DFT results

Crystal & Symmetry & Theory & Computed maximum bandgap in the neighbourhood of the Fermi energy [eV] & Computed highest occupied to lowest unoccupied eigenvalue gap [eV] \\
\hline
triclinic CdZn$_5$S$_2$Se$_4$ & No. 1 & LDA & 1.371 & 1.371 \\